DFT results

* ordered AlP0.875Sb0.125 (Cm): SevenNet-0 (machine-learned potential) formation energy from the elements -0.56 eV per atom
* ordered GaTe0.5Se0.5 (P-6m2), As_Se, 12.5% As-doped: PBE+D3 (remark: doubtful) net spin magnetisation per cell 0.496 Bohr magnetons, maximum local spin moment 0.065 Bohr magnetons
* C (carbon) (Fd-3m), (110) surface plane, H-passivated thin film, t = 11.4 Å: GGA-PBE centre-to-centre vertical distance between the film's highest and lowest atoms other than hydrogen 10.05 Å, shortest distance between non-H atoms 1.525 Å
* MgCd2Zn3O6 (Cm): SevenNet-l3i5 (machine-learned potential) modulus of rigidity (Hill average) 29.66 GPa, E_VRH 81.82 GPa, maximum phonon frequency at Γ (simulation cell) 544.6 cm^-1, mixing enthalpy with respect to R3m MgZnO2 and R3m CdZnO2 -1.422 meV/atom, Voigt-Reuss-Hill Poisson ratio ν_VRH 0.379, aggregate compressional wave velocity VP 5.302 km s⁻¹
* SrAl2Si2 (P-3m1), (10-11) surface, 13.1 Å film: GGA-PBEsol (remark: doubtful: it includes the strain energy of another functional's geometry) E_surf 0.98 J m-2
* MnP-type zirconium monotelluride(001) surface (Pnma), thickness t = 14.0 Å: GGA-PBE mean density of states in a window of roughly ±0.2 eV centred on EF 0.826 states/eV per atom
* RbZnBr3(10-10) surface (P6_3/mmc), thickness t = 12.7 Å: GGA-PBEsol ⟨dNN⟩ 2.775 Å, slab thickness d between the centres of the outermost atoms 10.48 Å, minimum nearest-neighbour distance 2.556 Å
* Ga2HfZrP4F2 (Imm2): GGA-PBEsol formation energy from the elements -0.99 eV per atom